DFT results

- Cs3ReO4 in I-42m: r2SCAN (remark: doubtful) m_e* 1.93 m_e